Computed values

cesium hexafluorovanadate(V) (R-3, no. 148) by DFT-r2SCAN => magnetic moment 0.0 μ_B/atom
AlO3Rh (P6_3/mmc, no. 194) by DFT-r2SCAN => ΔEf -2.1 eV/atom
Ti3S (Cmcm) by DFT-r2SCAN => compression modulus 149 GPa
B4Ga2VW2 (Immm, no. 71), (010) surface by DFT-r2SCAN => work function Φ 4.0 eV
IrOsS2SbTe (P2_1, no. 4), (100) surface by r2SCAN+rVV10 => surface formation energy 1.5 J/m²
CuV2O6 (P-1) by r2SCAN+U => compression modulus 68 GPa
BiCu31O48 (R3, no. 146) by r2SCAN+U => ΔEf -0.5 eV/atom
HgTe7 (P3_121, no. 152) by r2SCAN+rVV10 => mean atomic volume 33 A^3/atom
AlPtSi (F-43m, no. 216) by DFT-PBEsol => volumetric mass density 8.55 g/cc, E_compound − E_competing phases -26 meV/atom, electronic density of states at the Fermi level N(EF) 0.33 per eV per atom
CCdV2 (P-3m1, no. 164) by DFT-r2SCAN => ΔEf -0.4 eV/atom
GeIn15IrO40Si7 (P1, no. 1) by r2SCANh => calculated band gap Eg 1.9 eV
Cs4AuI3 (P4/mmm) by r2SCAN+rVV10 => splitting between the lowest and next conduction bands at the conduction band minimum 1.15 eV, minimum energy spacing between the highest and second-highest valence bands near the band edge 0.50 eV, minimum eigenvalue of the hole effective-mass tensor 1.26 m_e, hole effective mass in the heaviest direction 2.18 m_e, absolute VBM offset between spin channels 0.00 eV, separation ΔE between the top valence band and the next lower band at the hole band edge 0.80 eV
Nb3Ge5As (C2) by r2SCAN+rVV10 => mean atomic volume 16 A^3/atom
MgO4ScV (P4_122, no. 91) by DFT-HSE06 => calculated Eg^dir 2.95 eV
MoNi2O6 (Pbcn, no. 60) by r2SCAN+U => ΔEf -1.3 eV/atom
Cu2ZnSiTeS3 (Cm), Ni on Cu's site by r2SCAN, against HSE06's band edges => donor ionization energy 1.41 eV, distance of the deepest charge transition level from the closer band edge 0.43 eV, dopant acceptor ionization energy EA − EV 1.49 eV
B8Pb2Sc3Ta2 (P-6m2, no. 187) by DFT-r2SCAN => volumetric mass density 8.77 g/cc, E_compound − E_competing phases 78 meV/atom, cohesive energy 6.29 eV/atom, electronic density of states at the Fermi level N(EF) 0.15 per eV per atom
AgSSb (Pnma, no. 62), (100) surface by r2SCAN+rVV10 => E_vac − E_VBM 4.8 eV
ilmenite-type cadmium titanium oxide by r2SCAN+U+rVV10 => elastic shear modulus 58 GPa, modulus of elasticity in tension 157 GPa [experiment: CdTiO3 (perovskite, Pnma): shear modulus 98 GPa (isotropic aggregate value)]
ClLa2S6SrTa (P2_1, no. 4) by DFT-HSE06 => calculated Eg^dir 2.57 eV
Al13Ga8Li8Mg2N31SiSr8 (P1, no. 1) by DFT-r2SCAN => mean atomic volume 12 A^3/atom
Cs4H6S3Se3Sn (R3c, no. 161) by DFT-HSE06 => calculated Eg^dir 4.11 eV, bandgap calculated with spin–orbit coupling (SOC) 4.03 eV, volumetric mass density 2.93 g/cc, E_compound − E_competing phases 49 meV/atom
C6InTe4TlZr12 (P-6, no. 174) by DFT-r2SCAN => mean atomic volume 18 A^3/atom
Ge5KNi10 (P4/mmm, no. 123) by RPBE (remark: on (001)) => RPBE electric double-layer capacitance 18.8 μF/cm², RPBE potential of zero charge U_PZC -3.03 V
Al4B2Mg2O11 (C2/c, no. 15) by TASK => calculated energy difference ΔEg between the smallest direct and fundamental band gaps in TASK 0.00 eV
Al2CrTe4 (P-3m1, no. 164) by r2SCAN+rVV10 => mean atomic volume 30 A^3/atom
C3N3Y2Zr4 (P2_1/m, no. 11), (001) surface, slab: large by DFT-r2SCAN => adsorption energy E_ads of H at the r2SCAN level 0.10 eV
HfN6Ti4 (Cmcm, no. 63) by DFT-r2SCAN => mean atomic volume 10 A^3/atom
ErNiAl (P-62m), (21-30) surface, no spin by DFT-r2SCAN => surface formation energy 1.6 J/m²
germanium diselenide (P4_2/nmc, no. 137) by DFT-HSE06 => calculated band gap Eg 1.1 eV [experiment: GeSe2 (amorphous): optical gap 2.2 eV (optical absorption)]
AlAs2Cs3Li2Te (Cmme, no. 67) by DFT-HSE06 => calculated Eg^dir 2.33 eV, bandgap calculated with spin–orbit coupling (SOC) 2.12 eV
Nb2Re3Ta2W (Pn-3m, no. 224), (110) surface by DFT-r2SCAN => surface formation energy 3.2 J/m²